DFT results

According to r2SCAN, the Ag_Si defect in α-quartz silica (P3_221) has a Q_Bader(Ag), q = +3 of 1.26 e.